{"compound": "In₂SbTe", "space_group": "P4/mmm", "method": "OFR2", "volume per atom [Å³ per atom]": 28.2}
{"compound": "Ga4AlP5", "space_group": "I-4m2", "method": "HSE", "theoretical bandgap [eV]": 2.28}
{"compound": "AlGaInAs₃", "space_group": "Cm", "method": "vdW-DF-cx", "hole effective mass (harmonic mean over directions) [m_e]": 0.105}
{"compound": "PbGa₂Mg₄Ba", "space_group": "P4/mmm", "method": "PET-OMAD-S (machine-learned potential)", "lowest zone-center optical phonon frequency (negative if imaginary) [cm-1]": 62.53}